Simulation summary

ScZrSi(100) [P4/nmm, #129], 8.0 Å film
functional: r2SCAN
vacuum work function: 3.4 eV

ScHf3Te8 [C2/m, #12], two-dimensional crystal, 1 layer
functional: r2SCAN+D3(BJ)
remark: doubtful
vacuum work function: 5.5 eV

Ni6GeTe2(100) [I4mm, #107], 7.4 Å film
functional: r2SCAN
vacuum work function: 4.6 eV

Zr4CuC2N(11-20) [R-3m, #166], 4.9 Å film
functional: LDA
vacuum work function: 3.5 eV

WMoS3Se, two-dimensional crystal
functional: r2SCAN
cell length a: 3.215 angstrom
b: 5.566 angstrom
mean NN distance: 2.425 angstrom
vertical distance between the top and bottom atoms: 3.264 angstrom
mean separation ⟨d⟩ between molybdenum and its 6 closest neighbors: 2.448 angstrom

MnFeSi2 [P21], neutral H interstitial, 32-atom cell, from the pure elements
functional: SevenNet-l3i5 (machine-learned potential)
ΔEf: 0.7 eV

Li3PS4 [Pmn2_1, #31], substitutional Br impurity at the S site (site 2 of 3), 1 in 16
functional: PBEsol
total spin moment ms of the cell: 1 Bohr magnetons
max. atomic spin moment ms: 0.247 Bohr magnetons

Hf2TiGa2 [P4/mbm], (100) surface, 3.5 Å film
functional: r2SCAN
surface formation energy: 2.3 J/m2

SrSbAsO6 [P312], (11-20) surface, 7.7 Å film
functional: r2SCAN
surface formation energy: 1.1 J/m2

AgGaTe2 [I-42d, #122], substitutional Al impurity at the Ag site, 10% Al
functional: r2SCAN
calculated widest band gap in the vicinity of the Fermi level: 0.535 eV
calculated E_LUMO − E_HOMO: 0.000 eV
lab value: undoped AgGaTe2 (chalcopyrite, I-42d): band gap = 1.32 eV (298 K, direct)

Ga4Se3S [C2/m, #12], neutral Se on the S site, 32-atom cell, from the pure elements
functional: r2SCAN+D3(BJ)
ΔEf: 0.3 eV

TiWCrCo5 [Amm2]
functional: PBEsol
DOS within ~0.4 eV of EF: 1.139 states/eV per atom
spin polarization near the Fermi level: 9.57 %
max. atomic spin moment ms: 1.138 Bohr magnetons